crystal & space group & case & method & remark & result \\
\hline
C54 TiSi2 & Fddd & with a the shortest axis and c the longest & r²SCAN + Boltzmann transport & this method missed its lab check & ρph along the a axis at 673 K 26.0 uOhm cm; phonon-limited electrical resistivity along b at 673 K 28.9 uOhm cm; electrical resistivity due to phonon scattering at 673 K, current along c 29.6 uOhm cm; ρph,avg at 673 K (average over directions) 28.1 uOhm cm \\
ruthenium aluminide & Pm-3m & isolated 1.9 nm thick (110) slab, slab of 9 atomic layers, ordered O adlayer (7.9 atoms/nm²) on the top surface, 300 K, transport along [001], projected onto atomic spheres & r²SCAN & magnetic here, unlike the bulk, perhaps spuriously; functionals differ widely on its moments & G_layer/G_total (ballistic, layer 6 from the top, Al/Ru) 11.5 %; G_layer/G_total (ballistic, layer 7 from the top, Al/Ru) 10.8 %; G_layer/G_total (ballistic, layer 8 from the top, Al/Ru) 11.1 %; G_layer/G_total (ballistic, layer 9 from the top, Al/Ru) 11.8 % \\
low quartz (silicon dioxide) & - & vacancy-Hf pair (V_O–Hf_Si), μ_tot(q = +2) = 0 μB, μ_tot(q = +1) = 1 μB, q = +1 in a metastable atomic configuration & HSE & it has rearranged away from the named sites; one charge is never the lowest (negative U); an unsure charge correction & (2+/+) CTL above the VBM 4.62 eV; (2+/+) CTL below the CBM 3.21 eV \\
[NiF2(OH)(H2O)3]− in water & - & distorted octahedral, triplet & B3LYP-D4/C-PCM with no outer waters & - & bond distance between Ni and F 1.996 angstrom; bond length R(Ni–OH) 2.025 angstrom; distance from Ni to the nearest coordinated water oxygen 2.168 angstrom; maximum Ni–O distance to coordinated water 2.242 angstrom \\
perovskite-type SrTiO3 & - & (110) film clamped to the lattice of CaRuO3, space group Imm2, pseudocubic axes a ≤ b & r²SCAN+rVV10 & this method missed its lab check; functionals disagree on whether it's polar; the cell is polar, so this may be a frozen ferroelectric's response; r2SCAN+rVV10 missed a lab check of how strain shifts anatase's soft mode; omits the quantum motion that keeps real SrTiO3 non-polar & wavenumber of the soft transverse optical phonon polarised along a 47 cm-1; soft-mode frequency ωs in the b direction 47 cm-1; soft-mode frequency along the c axis 151 cm-1; relative contribution of the soft mode to the lattice dielectric constant along a 0.73; soft-mode fraction of the ionic dielectric constant along b 0.73; soft-mode dielectric strength normalised to the sum over all polar phonons (E ∥ c) 0.82 \\
InGaZnO4 & P2/m & Li on Zn's site, Ga and Zn ordered in rows, charge -1 & r²SCAN & - & average net Bader charge of 4 oxygen atoms at a distance of 2.0 Å from the defect centre -1.31 e; q_Bader(O) for one atom 2.4 Å from the defect center -1.31 e; average net Bader charge of 2 gallium atoms at a distance of 3.1 Å from the defect centre 1.93 e; q_Bader(Zn) for one atom 3.2 Å from the defect center 1.34 e; average net Bader charge of 2 zinc atoms at a distance of 3.3 Å from the defect centre 1.32 e; average net Bader charge of 4 gallium atoms at a distance of 3.3 Å from the defect centre 1.92 e \\
gas-phase reaction Si(OMe)3(OCH2CF3) → Si(OMe)3 + OCH2CF3 & - & - & PBE0-D3(BJ) & - & Si-O internuclear distance to the outgoing ligand in the undissociated reactant 1.637 angstrom; sum of Wiberg-Mayer bond orders to the leaving ligand 0.73; k_rel (relaxed force constant) of the bond undergoing dissociation 467 N/m; sum of Bader atomic charges over the leaving ligand in the reactant -0.83 e; De (frozen fragment geometries) 525 kJ mol⁻¹ \\
Ge(100)-(2×1) with SH-Ge-Ge-H dimers, all oriented the same way along the row & - & reaction S-H* + HfCl4 → S-HfCl3* + HCl (first ligand exchange), 1.28 nm² supercell & RPBE//r²SCAN+rVV10 & r2SCAN+rVV10 missed its lab check on barriers; no saddle was found & Ea (relative to the adsorbed state) 0.36 eV; Ea,overall incl. desorption (largest energy increase from any state to a later one) 0.94 eV \\